Calculated properties

formula & symmetry & theory & crystallographic density D$_x$ [g/cc] & E$_{compound}$ − E$_{competing}$ phases [meV per atom] & cohesive energy per atom [eV atom⁻¹] \\
\hline
Sr3Mg3Te2O12 & Ia-3d & r2SCAN+rVV10 & 4.89 & 48 & 5.04 \\